Calculated properties

crystal; symmetry; functional; result
KTl4F5; I4/m; HSE06 hybrid DFT; calculated smallest valence-to-conduction band separation at the same k-point 4.14 eV
MgCuGe; P4/nmm; r2SCAN meta-GGA; cell volume per atom 16.3 Å³/atom
Ti6CO2; P-31m; isotropic Eliashberg theory in PBEsol; superconducting critical temperature T_c from the isotropic Eliashberg equations 10.3 K
AgNbMoO6; Ima2; r2SCAN meta-GGA; cell volume per atom 15.9 Å³/atom